Computed values

monoclinic Al1 Ga1 In1 Sb3 in Cm by PBE+D3 => formation energy -0.16 eV per atom
tetragonal Ge2 Si1 in I-4m2, (001)-plane biaxial strain: +1% by GFN1-xTB (tight binding) => calculated smallest direct gap 0.356 eV
orthorhombic Ba3 O9 Sn1 Ti2 in Cmmm, -2.4% strain applied along the [100] axis by r2SCAN+D3(BJ)-ATM => energy relative to the unstrained cell 7.103 meV/atom, uniaxial stress, positive in tension -7.311 GPa
tetragonal K2 Nb1 O6 Ta1 in P4mm, (001)-plane biaxial strain: -1% by PBE => energy relative to the unstrained cell 2.936 meV/atom, mean in-plane stress, positive in tension -3.400 GPa